Simulation summary

[r2SCAN+U] P2-NaCoO2 (space group P63/mmc): electron mass (in the ab plane) = 1.1 m_e, electron mass (along c) = 1.8 m_e
[r2SCAN+U] Cu2Fe3V(PO4)6 (space group P1): electron mass (at 15° from b) = 7.7 m_e, electron mass (at 20° from the normal to the bc plane) = 26 m_e
[r2SCAN+rVV10] C6H4N2O (space group P21/c): electron mass (along b) = 4.6 m_e, electron mass (along c) = 7.3 m_e, electron mass (along a) = 28 m_e
[r2SCAN+rVV10] AgCdAlTe3 (space group Cm): electron mass (along b) = 0.11 m_e, electron mass (at 6° from c) = 0.16 m_e, electron mass (at 6° from the normal to the bc plane) = 0.18 m_e